crystal, space group, system, theory, remark, result
m-ZrO2, -, "germanium-silicon pair (Ge_Zr–Si_Zr), ground-state structure at each charge state q", hybrid DFT (HSE06), not checked against measurements, "P_min (q = -2, EF at VBM), lowest principal value of the elastic dipole tensor Pij (P > 0 for expansion) 7.6 eV; middle principal elastic dipole moment at charge -2, Fermi level at VBM (sign convention: positive expands the crystal) 15.5 eV; highest elastic dipole principal value for the defect with charge -2, Fermi level at the top of the valence band (expansion positive) 21.3 eV"
bare monoclinic HfO2(001), -, "Si atom (bonded to 3 Cl and Si, and to 2 O of the surface) of intact adsorbed Si2Cl6, coverage 0.95 per nm²", r2SCAN ΔSCF on r2SCAN+rVV10 geometries, "not checked against measurements; the surface is metastable, as it has a lower form; at best metastable, as a reacted form is lower", Si 2p3/2 XPS chemical shift referenced to the Si atom bonded to Si and 3 Cl in the free Si2Cl6 molecule -1.47 eV; initial-state contribution to the Si 2p3/2 core-level shift relative to Si bonded to 3 Cl and Si in gas-phase Si2Cl6 -0.22 eV; ΔBE_final-state(Si 2p3/2) vs. Si bonded to 3 Cl and Si in Si2Cl6(g) -1.25 eV
MgO, Fm-3m, "N on O's site next to N on O's site, charge +3, spin 1/2, about C2v symmetry, nucleus: Mg with 5 O at 1.97 to 2.13 Å and 1 N at 2.17 Å, 2.17 Å from the atom with the most spin, mean of 2 alike", PBEsol on HSE06 geometries, the isotropic part lacks core polarization, isotropic HFCC of magnesium-25 -6.96 MHz; anisotropic ²⁵Mg hyperfine coupling constant b (A∥ = a + 2b) -1.05 MHz
AlH(CH3)2 adsorbed on Al-terminated Al3Ta(110) precovered with 17.2 F per nm², -, 1.4 nm² cell, rev-vdW-DF2, the surface itself rearranges; an adsorbed state may be short-lived; it may split as it lands; the layer has a lower arrangement that the search missed; may include a further rebuilding of the surface; the layer is metastable, r(Al–C) within the adsorbate 1.97 angstrom; r(Al–H) within the adsorbate 1.61 angstrom